Simulation summary

TlGa₂N₃ in No. 36, (100) facet
functional: r2SCAN
γ_surf: 1.4 J/m^2